Calculated properties

According to r2SCAN with half a core hole, an O atom (of a hydroxyl; neighbours Ga at 1.97 Å (which has 5 O), Ga at 1.99 Å (6 O); H at 0.970 Å; 0.97 Å from the defect) at interstitial H (charge +1; as a hydroxyl; nearest metals Ga at 2.5 Å, Ga at 2.5 Å, Ga at 2.7 Å, Ga at 3.3 Å and Ga at 3.5 Å) in In-Ga-O in the amorphous phase (In:Ga at. ratio 1:2) (remark: such values missed their lab check; a learned potential made the glass) has an O K-edge XANES onset shift (same atom, with defect minus without) of 1.79 eV and a defect-induced shift of the same atom's O K-edge absorption centroid of 1.07 eV.

At the r2SCAN with half a core hole level, an O atom (neighbours Ga at 1.82 Å (which has 4 O), Ga at 1.83 Å (4 O), Zn at 2.11 Å (5 O); 2.65 Å from the defect) at an O vacancy (charge +2; the missing O was bonded to 3 Ga; nearest metals Ga at 2.3 Å, Ga at 2.3 Å, Ga at 2.6 Å, Ga at 2.8 Å and Ga at 3.5 Å) in Ga-Zn-O in the amorphous phase (Ga:Zn at. ratio 5:1) (remark: such values missed their lab check; a learned potential made the glass) shows an O K-edge XANES onset shift (same atom, with defect minus without) of -0.66 eV and a defect-induced shift of the same atom's O K-edge absorption centroid of 0.08 eV.

According to LAK with a full core hole on r2SCAN geometries, an O atom (of a hydroxyl; neighbours Ga at 1.94 Å (which has 5 O), In at 2.09 Å (5 O); H at 0.987 Å; 0.99 Å from the defect) at interstitial H (charge +1; as a hydroxyl; nearest metals Ga at 2.4 Å, Ga at 2.6 Å, In at 2.6 Å, Ga at 2.8 Å and Ga at 2.9 Å) in a-In–Ga–Zn–O with cation ratio In:Ga:Zn = 1:4:1 (remark: such values missed their lab check; a learned potential made the glass; includes a lasting rearrangement of the glass) has an O K-edge XANES onset shift (same atom, with defect minus without) of 1.56 eV and a defect-induced shift of the same atom's O K-edge absorption centroid of 1.44 eV.

At the LAK with a full core hole on r2SCAN geometries level, an O atom (of a hydroxyl; neighbours In at 2.15 Å (which has 5 O), In at 2.16 Å (5 O), In at 2.33 Å (6 O); H at 0.968 Å; 0.97 Å from the defect) at interstitial H (charge +1; as a hydroxyl; nearest metals In at 2.7 Å, In at 2.7 Å, In at 2.9 Å, Zn at 3.1 Å and In at 3.1 Å) in a-In–Ga–Zn–O with cation ratio In:Ga:Zn = 10:1:1 (remark: such values missed their lab check; a learned potential made the glass) shows an O K-edge XANES onset shift (same atom, with defect minus without) of 2.27 eV and a defect-induced shift of the same atom's O K-edge absorption centroid of 0.92 eV.